Calculated properties

r2SCAN+rVV10 gives the (001) face of monoclinic LiV2Mo2O8(AsO4) [P21/c] a surface energy γ of 0.6 J m-2.